DFT results

Crystal  Symmetry  System  Method  Remark  Heat of formation [eV atom⁻¹]
CuGa3  P42/mnm  -  SOGGA  -  0.0
Mg2In2O5  P63/mmc  -  vdW-DF2  doubtful: it includes the strain energy of another functional's geometry  -2.3
orthorhombic Cd2SnZnO4  No. 44  -  RPA@r2SCAN  -  -1.1
tetragonal HgTa2O6  No. 136  -  r²SCAN  -  -2.5
Ba2FeNbO6  P4/mmm  started as P4/mmm  LAK  doubtful: it includes the strain energy of another functional's geometry  -2.9
MgInF5  Immm  -  HSE06  -  -3.0
rhombohedral WCo4NiSi9  No. 160  -  MACE-MPA-0 (machine-learned potential)  -  -0.4
In2AlBAs4  Amm2  -  HSE06  doubtful: it includes the strain energy of another functional's geometry  -0.2